Calculated properties

With r2SCAN, we obtain for Ti substituting for V in Rb2LiVS4 [Fddd] (1 in 4) a ΔE_sub of 0.24 eV. Calculations on lanthanum-site cerium (16-fold site) in Pt2Ir7La3 [C2/m, #12] (1/9 substitution) with PBEsol yield a ΔE_sub of -0.36 eV. Calculations on magnesium-site calcium in In3CuIr2Mg3 [P-62m, #189] (1/9 substitution) with r2SCAN yield a ΔE_sub of -0.09 eV. With PBEsol, we obtain for silicon-site manganese (next to 3 Ge and 1 Si) in ordered Si0.5Ge0.5 [Cm, #8] (1/18 substitution) a ΔE_sub of 2.10 eV. With r2SCAN, we obtain for molybdenum-site tantalum in γ-MoC (1/18 substitution) a ΔE_sub of -0.27 eV. Calculations on niobium-site titanium in NbTaHf [P3m1, #156] (1/9 substitution) with r2SCAN+D3(BJ)-ATM+SOC (remark: doubtful: it includes the strain energy of another functional's geometry) yield a ΔE_sub of 0.07 eV. Calculations on B substituting for Zn in ZnGaAlS4 [I-4] (1 in 5) with r2SCAN yield a ΔE_sub of 4.09 eV. Calculations on zinc-site aluminum in SnZnCu2O4 [Pmm2, #25] (1/4 substitution) with r2SCAN (remark: doubtful: it includes the strain energy of another functional's geometry) yield a ΔE_sub of -3.03 eV. With r2SCAN+SOC, we obtain for cadmium-site gallium (site 1 of 3) in ordered Cd0.75Zn0.25Se0.5Te0.5 [Pmm2, #25] (1/12 substitution) (remark: doubtful: it includes the strain energy of another functional's geometry) a ΔE_sub of 1.16 eV. Calculations on nitrogen-site carbon in CdThNAs [R-3m, #166] (1/8 substitution) with PET-OMat-S+D3(BJ) (machine-learned potential) yield a ΔE_sub of 3.64 eV. With r2SCAN, we obtain for titanium-site manganese in γ-CuTi (1/16 substitution) a ΔE_sub of 0.53 eV. Calculations on oxygen-site hydrogen (3-fold site) in benitoite-type BaSi4O9 (1/18 substitution) with PBEsol yield a ΔE_sub of 6.88 eV.